According to PET-OMat-S (machine-learned potential), PtNiCu2Al4 (space group Pmm2, orthorhombic) (sheared by +6.75% between the [001] and [010] axes) has an energy relative to the unstrained structure of 5.110 meV per atom and a τ of 1.887 GPa.